Simulation summary

Sn<sub>2</sub>GeF<sub>8</sub> (C2/m) | r2SCAN+rVV10 | average volume of tin atoms by Bader partitioning 22.4 Å³ | average volume of germanium atoms by Bader partitioning 5.5 Å³ | average volume of fluorine atoms by Bader partitioning 15.1 Å³
Ti<sub>2</sub>CBi (R-3m) | DFT-r2SCAN | average volume of titanium atoms by Bader partitioning 10.3 Å³ | average volume of carbon atoms by Bader partitioning 14.9 Å³ | average volume of bismuth atoms by Bader partitioning 29.0 Å³
Mg<sub>2</sub>IrZn (Pmmn) | DFT-r2SCAN | average volume of magnesium atoms by Bader partitioning 5.6 Å³ | average volume of iridium atoms by Bader partitioning 33.8 Å³ | average volume of zinc atoms by Bader partitioning 17.5 Å³
NbS (Cm) | DFT-r2SCAN | average volume of niobium atoms by Bader partitioning 15.3 Å³ | average volume of sulfur atoms by Bader partitioning 18.2 Å³
CrPd<sub>6</sub>Cu (P4/mmm) | DFT-r2SCAN | average volume of chromium atoms by Bader partitioning 10.5 Å³ | average volume of palladium atoms by Bader partitioning 15.6 Å³ | average volume of copper atoms by Bader partitioning 11.3 Å³
PdPtAu4 (Amm2) | DFT-r2SCAN | average volume of palladium atoms by Bader partitioning 15.3 Å³ | average volume of platinum atoms by Bader partitioning 17.0 Å³ | average volume of gold atoms by Bader partitioning 17.0 Å³
RbEr2Cu3Se5 (Cmcm) | DFT-r2SCAN | average volume of rubidium atoms by Bader partitioning 26.1 Å³ | average volume of erbium atoms by Bader partitioning 15.1 Å³ | average volume of copper atoms by Bader partitioning 14.8 Å³ | average volume of selenium atoms by Bader partitioning 29.8 Å³
Sr<sub>4</sub>MnFe<sub>3</sub>O<sub>12</sub> (Im-3m) | r2SCAN+U | average volume of strontium atoms by Bader partitioning 15.0 Å³ | average volume of manganese atoms by Bader partitioning 6.7 Å³ | average volume of iron atoms by Bader partitioning 6.6 Å³ | average volume of oxygen atoms by Bader partitioning 11.7 Å³